First-principles data

- YSc6Se7S [P1], close pair: AM05 density of states within about 0.4 eV of the Fermi energy 0.455 states/eV per atom
- Ta2Ni5 [Ibam]: r2SCAN density of states within about 0.4 eV of the Fermi energy 0.807 states/eV per atom
- Ge5Si2C [Pm], Ge-site Al (site 4 of 5), 5% Al substitution: N12 density of states within about 0.4 eV of the Fermi energy 0.150 states/eV per atom
- ScTi3 [P63/mmc], Sc-site Hf, 1 of 6 replaced: PBEsol density of states within about 0.4 eV of the Fermi energy 1.207 states/eV per atom
- TiIrSi [P31m], neutral Si monovacancy (next to 6 Ir and 3 Ti), 27-atom host supercell: r2SCAN (remark: doubtful: the average over energy may be far from the value at the Fermi level itself, and can even change the other way) density of states within about 0.4 eV of the Fermi energy 0.576 states/eV per atom
- Cr2Hf2C3 [R3m], neutral Hf monovacancy (3-fold site), 28-atom host supercell: PBEsol (remark: doubtful) density of states within about 0.4 eV of the Fermi energy 0.497 states/eV per atom, spin polarisation in the vicinity of the Fermi level -29.45 %, total spin moment ms of the cell 2.711 μ_B, largest atomic spin magnetic moment 1.301 μ_B
- Sc2AgGa [P4/mmm], neutral Ga monovacancy, 32-atom host supercell: HSE06 density of states within about 0.4 eV of the Fermi energy 0.522 states/eV per atom
- B2 PtAl [Pm-3m]: LDA (remark: doubtful) density of states within about 0.4 eV of the Fermi energy 0.349 states/eV per atom
- W4AlSe8 [F-43m]: r²SCAN+D3(BJ)+SOC density of states within about 0.4 eV of the Fermi energy 0.364 states/eV per atom
- Sr2Zn4Ga3Ge [C222], neutral Ga-on-Zn antisite (site 1 of 3), 30-atom cell: HSE06 density of states within about 0.4 eV of the Fermi energy 0.281 states/eV per atom
- theta-TaN [P-6m2], Ta-site Pd, 12.5% Pd substitution: PBEsol density of states within about 0.4 eV of the Fermi energy 0.282 states/eV per atom
- HfPtNiZn [I-4m2]: PBEsol density of states within about 0.4 eV of the Fermi energy 0.487 states/eV per atom
- Sc8C3NS3 [R-3m], neutral C monovacancy, 30-atom host supercell: r2SCAN density of states within about 0.4 eV of the Fermi energy 0.385 states/eV per atom
- Sc3Sb2Te [P63/mmc], neutral Te vacancy, 48-atom cell: PBEsol density of states within about 0.4 eV of the Fermi energy 0.433 states/eV per atom
- Ti3ZnCN [P-3m1], C-site Se, 1 of 8 replaced: HSEsol density of states within about 0.4 eV of the Fermi energy 0.288 states/eV per atom
- Sc3NiAu2 [P4/mmm], Ni-site Pt, 1 of 4 replaced: r2SCAN density of states within about 0.4 eV of the Fermi energy 0.694 states/eV per atom